Calculated properties

Q: What does DFT (r2SCAN) give for ZnV2C (No. 194)?
A: The crystallographic density D_x is 6.31 g cm⁻³, the energy relative to competing phases is 2 meV per atom, the E_coh per atom is 5.04 eV atom⁻¹ and the DOS(E_F) is 0.42 per eV per atom.

Task: estimate the DFT (r2SCAN) result for OsZnSrO5 (No. 15).
Answer: crystallographic density D_x 6.63 g cm⁻³, E_coh per atom 5.02 eV atom⁻¹ and DOS(E_F) 0.222 per eV per atom

Q: What does DFT-PBE give for ThCs2Cl6 (No. 164)?
A: The crystallographic density D_x is 3.59 g cm⁻³, the energy relative to competing phases is -97 meV per atom and the E_coh per atom is 4.04 eV atom⁻¹.

Q: What does DFT (r2SCAN) give for Eu5Nb4O20As (No. 15)?
A: The crystallographic density D_x is 6.62 g cm⁻³, the energy relative to competing phases is 7 meV per atom and the E_coh per atom is 6.19 eV atom⁻¹.